Formula; Symmetry; Functional; Remark; Result
Sb4Te3; R-3m; r2SCAN+rVV10; -; bulk modulus B 30 GPa
Al2Mo4O9; P-3c1; the RPA on the spins' coupling (on r2SCAN+U's orbitals); -; FM stabilisation energy in the random-phase approximation (RPA) -660 meV per magnetic atom
NbVCr2Al2; P-3m1; r2SCAN; -; "theoretical density 5.58 g/cm3; cohesive energy Ec 4.37 eV atom⁻¹; total density of states (TDOS) at EF 0.541 per eV per atom"
KAl3Si; I4mm; r2SCAN; -; "modulus of rigidity (G) 34.4 GPa; Young's modulus 86 GPa"
Co6RhPt; P-6m2; r2SCAN; -; "theoretical density 11.45 g/cm3; energy relative to competing phases 17 meV atom⁻¹; cohesive energy Ec 4.98 eV atom⁻¹; total density of states (TDOS) at EF 0.81 per eV per atom"
Hf2Cr; P4/nmm; r2SCAN+rVV10; -; "maximum local magnetic moment 3.20 μB; volume magnetization μ0M 0.00 T; spin polarization ratio at the Fermi energy (absolute value) 0.00 %; ferromagnetic stabilization energy relative to the lowest competing magnetic order -453.2 meV per magnetic atom"
AlZrMoS5; R3m; r2SCAN+rVV10; the magnetic order is undecided; net magnetic moment μ 0.02 μB/atom
Pt9Si; C2/m; r2SCAN; -; "energy relative to competing phases 4 meV atom⁻¹; total density of states (TDOS) at EF 1.23 per eV per atom"